compound; space group; system; theory; result
LiTlBr4; C2/m; -; HSEsol; theoretical band gap Eg 2.00 eV
Co3Ru3Al5Ge; Cmmm; 2 + 2 superlattice; DFT (PBEsol); "mass per unit volume 7.689 g/cm^3; average nearest-neighbour interatomic distance 2.498 Å; a-axis length 4.134 Å; lattice constant b 12.40 Å; unit-cell parameter c 11.59 Å; average distance from Co to its 8 nearest neighbors 2.498 Å"
RuRhCo; Pmm2; -; DFT (PBEsol); volume 12.5 Å³/atom
ordered PbHgS1.5Se0.5; R3m; -; MACE-MPA-0 (machine-learned potential); volume 24.7 Å³/atom